Computed values

1. Ba2In2O5 (Ima2), +2% biaxial strain in the (001) plane, other dimensions held: DFT-r2SCAN (remark: doubtful) orientationally averaged electronic relative permittivity ε_r,∞ 4.202, mean long-wavelength refractive index 2.050
2. MgHgTe2 (I-42d), at 1 GPa: DFT-PBEsol (remark: doubtful) orientationally averaged electronic relative permittivity ε_r,∞ 8.837, mean long-wavelength refractive index 2.973
3. BaCaTe2 (P4/mmm): r²SCAN+D3(BJ) orientationally averaged electronic relative permittivity ε_r,∞ 5.694, mean long-wavelength refractive index 2.386
4. NaAg4Br5 (I4/mmm, #139), at the lattice parameters of NaAg4Cl5: EV93 orientationally averaged electronic relative permittivity ε_r,∞ 5.035, mean long-wavelength refractive index 2.244, double refraction (n_e − n_o) -0.038